crystal; symmetry; system; theory; result
BaSrOSe; P4/mmm; P = 2 GPa; MS2; calculated band gap 1.9 eV
VPO5; C2/c; -; r2SCAN; "unit-cell edge length a 7.155 angstrom; b 7.166 angstrom; cell length c 6.984 angstrom; D_calc 3.436 g/cm3; nearest-neighbor distance averaged over all atoms 1.604 angstrom; lattice parameter β (conventional cell) 119.1 degrees"
Sr2CrTiO6; Fm-3m; -; PBEsol; calculated band gap 0.0 eV
MgZn3S3Se; R3m; uniaxial strain ε = +0.5% along [1-100]; PBEsol; "mh* (harmonic average over directions) 0.391 m0; strain-induced change in total energy 0.103 meV per atom; uniaxial tensile stress (negative in compression) 0.394 GPa"
CuCo2GaO4; C2/m; (100) biaxial strain, ε = +2.4%; PBE; DOS within ~0.2 eV of EF 0.248 states/eV per atom
Al3NPAs; P3m1; -; MACE-MPA-0 (machine-learned potential); lowest ω_opt(Γ) (< 0 if imaginary) 83.42 1/cm
2H delafossite CuGaO2; -; ε_biax = +3% in the (0001) plane, all other strains zero; PBE; "strain-induced change in total energy 16.92 meV per atom; average in-plane stress (tensile positive) 7.724 GPa"
Ge2SbGaTe5; P3m1; (0001) biaxial strain, ε = +1.2%; rev-vdW-DF2; "strain-induced change in total energy 1.568 meV per atom; average in-plane stress (tensile positive) 0.764 GPa"